Computed values

Task: estimate the DFT-HSE06 result for Sc5PdGa4 in P4/mmm.
Answer: calculated band gap 0.0 eV

Task: estimate the GW (G0W0 from HSE06) result for ZrPt2Se6 in C2/m (+1.2% biaxial strain in the (001) plane).
Answer: calculated band gap 1.3 eV

Q: What does PBE0 give for TaNb2VN4 in Pmm2 (at 3 GPa)?
A: The calculated band gap is 0.0 eV.

Task: estimate the DFT-HSE06 result for YbZn in Pm-3m (on the lattice of YbPt).
Answer: calculated band gap 0.0 eV